compound & symmetry & system & functional & result & experimental value \\
\hline
HgTe (mercury telluride) & F-43m, no. 216 & (110) facet, 14.0 Å slab & HSEsol & theoretical direct band gap 0.824 eV & bulk HgTe (zincblende, F-43m): band gap = 0.0 eV (298 K, zero-gap, direct) \\
Sn2Ge2H & - & free-standing 2D crystal, Cl substituted for the outermost H atoms & GGA-PBE & vacuum work function 6.2 eV & - \\